Computed values

We ran WC on the (001) face of orthorhombic Cr2Si6W (space group C222) (6.4 Å film) (remark: doubtful) and found that its work function is 4.53 eV. We ran DFT-r2SCAN on a (001) film of Na3PS4 (about 14 Å thick (on the ordered crystal's own axes), with Te for the outermost S) and found that its ionization potential is 5.88 eV. When a (010) film of Y3Sc2InN6 (about 7 Å thick ({110} on the underlying tetragonal axes), with Ga for the outermost Y) is calculated with AM05, the work function is 4.61 eV. When the (010) face of orthorhombic CaSiSr (space group Pnma) (9.8 Å film) is calculated with PBE+D4, the electron affinity is 2.54 eV. When a sheet of Janus SSeSn (3 layers) is calculated with r2SCAN+rVV10 (remark: doubtful), the electron affinity is 5.78 eV. When rhombohedral AlIn3NSb3 (space group R3m) is calculated with MS2 (remark: doubtful: it includes the strain energy of another functional's geometry), the formation energy is 0.05 eV/atom. We ran DFT-PBE on CdMg3O4 (space group Amm2) and found that its hole mass (harmonic mean over directions) is 1.294 m_e. When the (11-20) face of trigonal AgGaSeTe (space group P3m1) (7.7 Å film) is calculated with PBE+D3(BJ) (remark: doubtful: it includes the strain energy of another functional's geometry), the surface energy is 0.02 J/m2. We ran DFT-r2SCAN on GaAl5P3As3 (space group P3m1) and found that its formation energy is -0.65 eV/atom. When a sheet of orthorhombic AuHO2 (space group Pmn2_1) (1 layer) is calculated with HSE06@PBE (remark: doubtful), the electron affinity is 4.69 eV. When a neutral vacant indium site (Va_In) (next to 1 In and 3 Se) in orthorhombic ordered InSe0.5S0.5 (space group Pmn2_1) (32-atom cell, from the pure elements) is calculated with PET-OMat-S (machine-learned potential) (remark: doubtful: it relaxed to a cell whose proportions differ from the given one's by over 8%), the formation energy is 2.46 eV. We ran DFT-PBEsol on a neutral vacant nitrogen site (Va_N) (site 1 of 4) in monoclinic MgN4Si2Zn (space group P2_1) (32-atom cell) and found that its calculated widest gap near the Fermi level is 1.789 eV and its calculated gap between filled and empty levels is 0.333 eV. We ran PBE+D3(BJ) on substitutional chlorine on the selenium site (Cl_Se) (next to 3 Ta) in trigonal S2Se2SnTa (space group P3m1) (12.5% Cl) (remark: doubtful) and found that its density of states within about 0.4 eV of the Fermi level is 0.307 states/eV per atom. When the (11-20) face of wurtzite AsGa (space group P6_3mc) (6.1 Å film) is calculated with HSE06@PBE, the calculated band gap is 1.49 eV. In experiments on bulk AsGa (zincblende, F-43m), the band gap is 1.4 eV. When the (11-20) face of rhombohedral ordered Cs0.5Rb0.5H (space group R-3m) (4.4 Å film) is calculated with WC (remark: doubtful: it includes the strain energy of another functional's geometry), the surface energy is 0.18 J/m2. We ran DFT-PBEsol on the (110) face of orthorhombic Ge2Si2TiW (space group F222) (8.2 Å film) and found that its density of states within about 0.2 eV of the Fermi level is 0.589 states/eV per atom.